## magnesium zinc oxide Mg₂ZnO₃ (space group No. 164), -1.6% [0001] uniaxial strain
rigid-ion Morse (force field) results
volume: 9.3 Å³ per atom

## SrLaFeTiO6 (space group F-43m), -0.75% uniaxial strain along [111]
CHGNet 0.3.0 (machine-learned potential) results
volume: 12.3 Å³ per atom